Compound  Case  Method  Remark  Standard Gibbs energy change at 25 °C [kJ/mol]
the aqueous conversion of [RuO2(H2PO4)(OH)(H2O)] (trigonal bipyramidal, singlet, ligand bound by 1 phosphoryl O, protonated at phosphoryl O ×2) to [RuO(HPO4)(OH)2] (square pyramidal, singlet, ligand bound by 2 phosphoryl O, protonated at phosphoryl O)  balanced by liquid water; ligand, in any protonation state: phosphate  LC-ωPBE-D3(BJ)/SMD//B3LYP-D4 with no outer waters  not checked against measurements; a closed shell was kept, though an open one is lower  5.5
aqueous conversion of [Zn(C7H3NO4)(H2O)4] (octahedral, singlet, ligand bound by 1 carboxyl O and 1 ring N) to [Zn(C7H3NO4)(H2O)3] (trigonal bipyramidal, singlet, ligand bound by 1 carboxyl O and 1 ring N)  balanced by liquid water; ligand, in any protonation state: dipicolinate  r²SCAN-D4/SMD//B3LYP-D4 with no outer waters  not checked against measurements  1.2
aqueous conversion of [Ce(C6H4O2)2(OH)(H2O)]²⁻ (roughly trigonal prismatic, doublet, ligand bound by 4 phenolic O) to [Ce(C6H4O2)2(OH)]²⁻ (square pyramidal, doublet, ligand bound by 4 phenolic O)  balanced by liquid water; ligand, in any protonation state: catecholate  r²SCAN-D4/SMD//B3LYP-D4 with no outer waters  not checked against measurements; Ce's f orbital was held fixed, which can move it by several kJ/mol  4.4
the aqueous conversion of [Zn(C6H15NO3)(H2O)2]²⁺ (distorted octahedral, singlet, ligand bound by 3 alcohol OH and 1 amine N, protonated at coordinated alcohol O ×3) to [Zn(C6H15NO3)(H2O)]²⁺ (trigonal bipyramidal, singlet, ligand bound by 3 alcohol OH and 1 amine N, protonated at coordinated alcohol O ×3)  balanced by liquid water; ligand, in any protonation state: triethanolamine  r²SCAN-D4/SMD//B3LYP-D4 with no outer waters  not checked against measurements  7.4
aqueous conversion of [CuF2(H2O)4]⁺ (octahedral, triplet) to [CuF2(H2O)3]⁺ (square pyramidal, singlet)  reaction balanced with liquid water  r²SCAN-D4/SMD//B3LYP-D4 with no outer waters  not checked against measurements  51.5
the aqueous conversion of [NiF4(H2O)2]⁻ (octahedral, doublet) to [NiF4(H2O)]⁻ (trigonal bipyramidal, quartet)  balanced by liquid water  LC-ωPBE-D3(BJ)/SMD//B3LYP-D4 with no outer waters  not checked against measurements  17.6
aqueous conversion of [ZnBr2(H2O)2] (tetrahedral, singlet) to [ZnBr2(H2O)4] (octahedral, singlet)  reaction balanced with liquid water  ωB97M-V/SMD//B3LYP-D4 with 12 explicit outer waters and a learned potential's vibrations  not checked against measurements; unsure by about 10 kJ/mol; a structure keeps a stray imaginary mode  22.0
the aqueous conversion of [Zr(C3H6NO3)(OH)3(H2O)] (distorted octahedral, singlet, ligand bound by 1 amine N and 1 carboxyl O, protonated at alcohol O) to [Zr(C3H6NO3)(OH)3] (octahedral, singlet, ligand bound by 1 alcohol OH, 1 amine N and 1 carboxyl O, protonated at coordinated alcohol O)  balanced by liquid water; ligand, in any protonation state: L-serinate  LC-ωPBE-D3(BJ)/SMD//B3LYP-D4 with no outer waters  not checked against measurements  -5.5